{"formula": "atomic fluorine occupying a subsurface interstice of the stepped Ir(211) facet", "case": "weakest-bound F at 9.6 atoms/nm² (7/cell), most stable subsurface site at depth ≤ 2.15 Å, others still adsorbed", "xc": "rev-vdW-DF2", "remark": "metastable, as a structure with a displaced host atom lies over 1 eV lower", "height of F above the clean surface's top atoms [Å]": -1.95, "distance from F to the nearest Ir [Å]": 2.06, "distance from F to the nearest other F of the layer [Å]": 3.86, "Bader charge of F [e]": -0.62}